Computed values

With r²SCAN, we obtain for Y3PdPt2InSn2 (Amm2) an ε″ (interband, 0.5 eV) of 13, an ε″ (interband, 0.75 eV) of 11, an ε″ (interband, 1 eV) of 21, an ε″ (interband, 1.25 eV) of 29, an ε″ (interband, 1.5 eV) of 26 and an ε″ (interband, 2 eV) of 20.
Calculations on Y6C2AsS3 (C2/m) with r²SCAN yield an ε″ (interband, 3 eV) of 5.2 and an ε″ (interband, 5 eV) of 7.3.
Calculations on Tl2Cs3Br5Cl2 (I4/mmm) with r2SCAN+rVV10 yield an ε″ (interband, 0.5 eV) of 6.3, an ε″ (interband, 0.75 eV) of 0.69, an ε″ (interband, 1 eV) of 0.00, an ε″ (interband, 1.25 eV) of 0.00, an ε″ (interband, 1.5 eV) of 0.00 and an ε″ (interband, 2 eV) of 0.42.
Calculations on YMg2Ag (Cmcm) with r²SCAN yield an ε″ (interband, 3 eV) of 3.9 and an ε″ (interband, 5 eV) of 4.9.
Calculations on Sn7AgBa2 (P-4m2) with r²SCAN yield an ε″ (interband, 3 eV) of 16 and an ε″ (interband, 5 eV) of 5.2.
With r²SCAN, we obtain for GaPdPt2 (Fmmm) an ε″ (interband, 0.5 eV) of 76, an ε″ (interband, 0.75 eV) of 47, an ε″ (interband, 1 eV) of 29, an ε″ (interband, 1.25 eV) of 27, an ε″ (interband, 1.5 eV) of 31 and an ε″ (interband, 2 eV) of 36.
Calculations on In5ZnMg4 (P4/mmm) with r²SCAN yield an ε″ (interband, 0.5 eV) of 117, an ε″ (interband, 0.75 eV) of 39, an ε″ (interband, 1 eV) of 39, an ε″ (interband, 1.25 eV) of 36, an ε″ (interband, 1.5 eV) of 28 and an ε″ (interband, 2 eV) of 25.
With r²SCAN, we obtain for Pt3Rh3Ti2 (Pmmm) an ε″ (interband, 3 eV) of 29 and an ε″ (interband, 5 eV) of 6.6.
With r²SCAN, we obtain for AlZr5 (P-62m) an ε″ (interband, 0.5 eV) of 66, an ε″ (interband, 0.75 eV) of 65, an ε″ (interband, 1 eV) of 58, an ε″ (interband, 1.25 eV) of 45, an ε″ (interband, 1.5 eV) of 34 and an ε″ (interband, 2 eV) of 27.
With r²SCAN, we obtain for GaIn7 (Fm-3m) an ε″ (interband, 0.5 eV) of 78, an ε″ (interband, 0.75 eV) of 33, an ε″ (interband, 1 eV) of 25, an ε″ (interband, 1.25 eV) of 27, an ε″ (interband, 1.5 eV) of 42 and an ε″ (interband, 2 eV) of 14.
With r²SCAN, we obtain for TaFr2Po3O12 (R-3m) an ε″ (interband, 0.5 eV) of 0.27, an ε″ (interband, 0.75 eV) of 2.5, an ε″ (interband, 1 eV) of 4.1, an ε″ (interband, 1.25 eV) of 2.1, an ε″ (interband, 1.5 eV) of 2.8 and an ε″ (interband, 2 eV) of 2.6.
Calculations on Y2RhAu (P4/mmm) with r²SCAN yield an ε″ (interband, 3 eV) of 7.8 and an ε″ (interband, 5 eV) of 10.